Simulation summary

PBEsol gives tetragonal lithium strontium silver oxide (LiSr2AgO4) (space group #123) (-3% uniaxial strain along [001]) an E_strained − E_unstrained of 6.640 meV/atom and a uniaxial stress σ (positive in tension) of -5.008 GPa.
BEEF-vdW predicts that triclinic AlInLi2SeS3 (space group #1) (+1.6% biaxial strain in the (001) plane, other dimensions held) has an E_strained − E_unstrained of 2.674 meV/atom and a mean in-plane stress σ_∥ (positive = tensile) of 1.230 GPa.